When B₆CeH₂₄Sc (Fm-3) is calculated with r²SCANh (remark: the magnetic order is undecided), the net magnetic moment is 0.03 μB per atom.